Compound; System; Functional; Remark; Infrared intensity gained (per cell, as that of one line of the same height) [km/mol]
α-cristobalite SiO2(101) slab bearing 4.9 single silanols (≡Si-OH) per square nanometer of surface; gain peak (mostly the antisymmetric C-H stretch of CH2 bonded to C and O) in the infrared difference spectrum (after less before, reacting groups only, field normal to the surface, 20 cm-1 line width) of the step O-H* + Hf(OEt)4 → O-Hf(OEt)3* + EtOH, 1.6 nm² surface cell; r2SCAN+rVV10; "not checked against measurements; the product may have lower forms"; 18
Si(100)-(2×1):H with one H bonded to each Si of every dimer; "gain peak (mostly the Si-H stretch of SiH bonded to three Si; the 2nd highest in wavenumber of 3 such) in the infrared difference spectrum (after less before, reacting groups only, field normal to the surface, 20 cm-1 line width) of the step Si-H* + Ir(acac)3 → Si-Ir(acac)2* + Hacac, 1.2 nm² surface cell"; r2SCAN+rVV10; "not checked against measurements; the product may have lower forms"; 11